Simulation summary

Calculations on SrBi2SnO6 (R3) (biaxial ε_∥ = -1.6%, (10-10) plane) with HSE (remark: doubtful: the cells may differ in a second way, such as a distortion that only some of them made, so their differences needn't come from the stated change) yield a calculated band gap of 4.30 eV.

With HSE, we obtain for MgSn2P2 (R-3m) a calculated band gap of 0.00 eV.

With TASK, we obtain for GaAl3N2As2 (Cm) a calculated band gap of 0.61 eV.

Calculations on PbZn3SSe3 (P3m1) with HSE yield a calculated band gap of 1.47 eV.

With r2SCAN+rVV10, we obtain for Ni2Cu2Zn (R-3m) a calculated band gap of 0.00 eV.

Calculations on Cr3Fe5 (Cmmm) ((001) plane strained biaxially by +2%, remaining dimensions unchanged) with mBEEF (remark: doubtful) yield a calculated band gap of 0.00 eV.

With r²SCAN, we obtain for Sr2Pd3Sb4 (P-4m2) (on the lattice of Sr2Ni3Sb4) a calculated band gap of 0.00 eV.

Calculations on C5H8BrIN2OTe (P-1) with DFT-LDA yield a calculated band gap of 1.74 eV.